1. amorphous In-Ga-O with In:Ga = 1:2, Ga atom (with a share of the trapped electrons; neighbours O at 1.85, 1.88 and 1.88 Å; nearest metal In at 2.54 Å; 2.83 Å from the defect) at an O vacancy holding one H (charge -1; as H on metal; the missing O was bonded to 3 In and 1 Ga; nearest metals Ga at 1.8 Å, In at 2.2 Å, In at 2.4 Å, In at 2.7 Å and Ga at 2.8 Å): LAK on r²SCAN geometries (remark: such values missed their lab check; a learned potential made the glass; metals trap two of the electrons, and in HSE06 such forms are almost never as stable as charge +1; includes a lasting rearrangement of the glass) ⁷¹Ga quadrupole coupling C_Q (eQV_zz/h) -14.8 MHz, EFG asymmetry parameter η 0.60
2. amorphous form of Ga₂O₃, Ga atom (bonded to 4 O; 3.69 Å from the defect) at interstitial H (charge +1; as a hydroxyl; nearest metals Ga at 2.5 Å, Ga at 2.5 Å, Ga at 2.8 Å, Ga at 2.9 Å and Ga at 3.2 Å): LAK on r²SCAN geometries (remark: such values missed their lab check; a learned potential made the glass; includes a lasting rearrangement of the glass) ⁷¹Ga quadrupole coupling C_Q (eQV_zz/h) 18.8 MHz
3. amorphous In-Ga oxide (In:Ga = 1:5), Ga atom (with a share of the trapped electrons; neighbours O at 1.88, 1.91 and 1.93 Å; nearest metal In at 2.66 Å; 1.38 Å from the defect) at an O vacancy (charge 0; the missing O was bonded to 1 In and 2 Ga; nearest metals Ga at 1.4 Å, In at 2.0 Å, Ga at 2.7 Å, Ga at 2.9 Å and Ga at 3.3 Å): r2SCAN meta-GGA (remark: such values missed their lab check; a learned potential made the glass) ⁷¹Ga quadrupole coupling C_Q (eQV_zz/h) -16.8 MHz, EFG asymmetry parameter η 0.56
4. amorphous Ga-Zn-O with Ga:Zn = 5:1, Ga atom (bonded to 5 O; to 4 O without the defect; 2.44 Å from the defect) at interstitial H (charge -1; as a hydroxyl; nearest metals Ga at 2.4 Å, Ga at 2.6 Å, Zn at 2.7 Å, Ga at 3.0 Å and Ga at 3.2 Å): HSE06 on r²SCAN geometries (remark: such values missed their lab check; a learned potential made the glass; metals trap two of the electrons; includes a lasting rearrangement of the glass) ⁷¹Ga quadrupole coupling C_Q (eQV_zz/h) 10.3 MHz